First-principles data

Crystal & Space group & Theory & Electron effective mass m* [m_e] \\
\hline
C$_{3}$H$_{3}$BrN$_{2}$S$_{3}$ & P2$_{1}$/m, no. 11 & rVV10 & 3.65 \\